First-principles data

a Hf2ZrMoC4(010) slab (C2/m) (t_film = 4.9 Å) was studied in DFT (PBEsol), where its density of states within about 0.2 eV of the Fermi level equals 0.463 states/eV per atom. a TiMoCu2(100) slab (Pmn2_1) (t_film = 6.6 Å) was studied in DFT (PBEsol), where its density of states within about 0.2 eV of the Fermi level equals 0.923 states/eV per atom. η-AuSn4 (Ccce) was studied in DFT (PBEsol), where its density of states within about 0.2 eV of the Fermi level equals 0.423 states/eV per atom. a NbMo(010) slab (Cmmm) (t_film = 9.2 Å) was studied in AM05, where its density of states within about 0.2 eV of the Fermi level equals 0.892 states/eV per atom. Within DFT (PBE), a titanium monoarsenide(11-20) slab (P6_3/mmc) (t_film = 5.5 Å) is found to have a density of states within about 0.2 eV of the Fermi level of 0.682 states/eV per atom. a TlIn(110) slab (Imma) (t_film = 5.6 Å) was studied in DFT (PBE) (remark: doubtful), where its density of states within about 0.2 eV of the Fermi level equals 0.650 states/eV per atom. an AuCuCd2Pb2(110) slab (F222) (t_film = 4.8 Å) was studied in revPBE+D3(BJ) (remark: doubtful), where its density of states within about 0.2 eV of the Fermi level equals 0.437 states/eV per atom. A (100) film of RuNi (about 8 Å thick ({111} on the underlying cubic axes), with Co for the outermost Ni) was studied in DFT (PBEsol), where its density of states within about 0.2 eV of the Fermi level equals 1.407 states/eV per atom, its spin polarisation near the Fermi level equals -22.80 % and its largest spin moment on one atom equals 1.548 μB. a tetragonal tungsten silicide(001) slab (t_film = 15.7 Å) was studied in DFT (PBEsol), where its density of states within about 0.2 eV of the Fermi level equals 0.380 states/eV per atom. Within DFT (PBE), RuCoSi2 (P2_1) is found to have a density of states within about 0.2 eV of the Fermi level of 0.415 states/eV per atom, a spin polarisation near the Fermi level of -18.61 % and a largest spin moment on one atom of 0.735 μB. a fluorite-type cobalt disilicide(111) slab (Fm-3m) (t_film = 15.5 Å) was studied in optB86b-vdW, where its density of states within about 0.2 eV of the Fermi level equals 0.468 states/eV per atom. A 2D sheet of NbMoWS6 (P1) (N = 2 layers) was studied in PBE+D3(BJ), where its density of states within about 0.2 eV of the Fermi level equals 0.411 states/eV per atom. a LaCo2Ge(11-20) slab (R-3m) (t_film = 6.1 Å) was studied in DFT (LDA), where its density of states within about 0.2 eV of the Fermi level equals 0.821 states/eV per atom. WPtNi (Imm2) was studied in DFT (PBEsol), where its density of states within about 0.2 eV of the Fermi level equals 0.582 states/eV per atom and its mean Fermi velocity equals 4.562 10⁵ m/s. The (111) surface of W (Im-3m) (7.3 Å film) was studied in DFT (PBE), where its density of states within about 0.2 eV of the Fermi level equals 0.940 states/eV per atom. The (100) surface of SnSi (Pmma) (8.5 Å film, hydrogen-capped) was studied in DFT (PBE), where its density of states within about 0.2 eV of the Fermi level equals 0.044 states/eV per atom. Within DFT (PBEsol), the (11-20) surface of Sn3C2Ge (P3m1) (5.7 Å film) is found to have a density of states within about 0.2 eV of the Fermi level of 0.338 states/eV per atom. an AuTlSe2(100) slab (I-4m2) (t_film = 5.5 Å) was studied in r²SCAN+rVV10, where its density of states within about 0.2 eV of the Fermi level equals 0.711 states/eV per atom. A 2D sheet of TaWS4 (Cm) (N = 2 layers) was studied in DFT (LDA), where its density of states within about 0.2 eV of the Fermi level equals 0.390 states/eV per atom. Within DFT (r2SCAN), a (001) film of NiGe (about 9 Å thick, with Si for the outermost Ge) (remark: doubtful) is found to have a density of states within about 0.2 eV of the Fermi level of 0.467 states/eV per atom. Within DFT (PBE), a (110) film of InLiO (about 9 Å thick (on the ordered crystal's own axes), with Tl for the outermost In) is found to have a density of states within about 0.2 eV of the Fermi level of 0.215 states/eV per atom. Within DFT (PBE), the (100) surface of Co2NiSi6 (I4/mmm) (5.7 Å film) is found to have a density of states within about 0.2 eV of the Fermi level of 0.491 states/eV per atom. Within DFT (PBEsol), a Ni2GeSi(010) slab (Pmc2_1) (t_film = 5.6 Å) is found to have a density of states within about 0.2 eV of the Fermi level of 0.640 states/eV per atom. Within DFT (PBEsol), a PtPdSi2(100) slab (Pmn2_1) (t_film = 5.3 Å) is found to have a density of states within about 0.2 eV of the Fermi level of 0.389 states/eV per atom. a Cu2Al3(10-10) slab (P-3m1) (t_film = 10.8 Å) was studied in PBEsol+D3(BJ), where its density of states within about 0.2 eV of the Fermi level equals 0.387 states/eV per atom. Within DFT (LDA), the (100) surface of WMoN2 (Imm2) (4.3 Å film) is found to have a density of states within about 0.2 eV of the Fermi level of 0.681 states/eV per atom. Within DFT (PBE), a (11-20)-cut slab of AuAg (approximately 9 Å thick, {110} in cubic notation) is found to have a density of states within about 0.2 eV of the Fermi level of 0.340 states/eV per atom. a RuGeO4(010) slab (Cmmm) (t_film = 9.5 Å) was studied in DFT (r2SCAN), where its density of states within about 0.2 eV of the Fermi level equals 0.544 states/eV per atom. a Cu2TeSe(11-20) slab (P-6m2) (t_film = 10.1 Å) was studied in DFT (PBE), where its density of states within about 0.2 eV of the Fermi level equals 0.606 states/eV per atom. Within DFT (LDA), the (111) surface of Au3Cu (Pm-3m) (11.5 Å film) (remark: doubtful) is found to have a density of states within about 0.2 eV of the Fermi level of 0.422 states/eV per atom. Within DFT (PBE), the (0001) surface of ReRu3 (P63/mmc) (6.5 Å film) is found to have a density of states within about 0.2 eV of the Fermi level of 0.801 states/eV per atom. Within DFT (PBE), a MnFe2Co(010) slab (Imm2) (t_film = 6.0 Å) is found to have a density of states within about 0.2 eV of the Fermi level of 1.294 states/eV per atom, a spin polarisation near the Fermi level of -19.77 % and a largest spin moment on one atom of 3.208 μB.